Simulation summary

When Pt2Cu (001) (I4/mmm) (22.3 Å film) is calculated with DFT (r2SCAN), the work function is 5.73 eV. When HfTaAu (100) (P4/nmm) (5.1 Å film) is calculated with optB88-vdW, the work function is 4.02 eV. We ran r2SCAN+SOC on the (10-10) surface of Nb4W3Mo2 (P-3m1) (7.8 Å film) and found that its work function is 3.96 eV. When BaNi2Ge (11-20) (R-3m) (8.2 Å film) is calculated with DFT (r2SCAN), the work function is 2.85 eV. We ran DFT-PBEsol on MgRuO4 (001) (P2/c) (5.0 Å film) and found that its work function is 5.58 eV. We ran DFT (r2SCAN) on Pd4AuSn (100) (C2/m) (8.4 Å film) and found that its work function is 4.46 eV. When Mg2LaY2 (001) (Cmcm) (8.2 Å film) is calculated with r2SCAN+SOC, the work function is 3.40 eV. When Y6SiTe3S2 (100) (C2/m) (10.0 Å film) is calculated with DFT (r2SCAN), the work function is 2.86 eV. When a (100) film of HfZrTa2Si2 (about 8 Å thick, with V for the outermost Ta) is calculated with DFT-PBEsol, the work function is 4.20 eV. When Ca4AgCuN2 (010) (Amm2) (5.3 Å film) is calculated with optB88-vdW, the work function is 3.12 eV. When Pb2SnS3 (100) (Immm) (6.2 Å film) is calculated with TPSS, the work function is 4.17 eV. When V3PdCu (110) (I4mm) (6.4 Å film) is calculated with hybrid DFT (HSE06), the work function is 4.62 eV.